We ran HSE06 hybrid DFT on triclinic Co3GeNiSi3Ti2 [P1] and found that its volume is 12.7 Å³/atom. When monoclinic Fe3Pt2Si2 [C2/m] is calculated with r2SCAN meta-GGA, the volume is 13.1 Å³/atom. We ran MACE-MPA-0 (machine-learned potential) on rhombohedral Cu3Ni2Pt [R-3m] and found that its volume is 12.2 Å³/atom. We ran GGA-PBEsol on rhombohedral O8PSr3V [R3m] and found that its volume is 13.2 Å³/atom.